{"formula": "gaseous Ni(CH3CH(CH3)O)(acac)", "case": "acac: acetylacetonate", "xc": "ωB97M-V//ωB97X-D3(BJ)", "spin multiplicity M of the ground electronic state": 3}
{"formula": "freestanding (101)-oriented tetragonal Hf0.5Zr0.5O2 (P42/nmc) thin film with a thickness of 6 cation layers", "case": "3.6 x 3.6 x 5.2 Å reference cell for hkl, interleaved Hf and Zr planes, top and bottom surfaces each with 2 H2O adsorbed per 45 Å² cell", "xc": "LDA on r2SCAN+rVV10 geometries", "remark": "not checked against measurements; sensitive to the arrangement of H", "size of the vacuum-level shift from one face to the other [eV]": 0.27}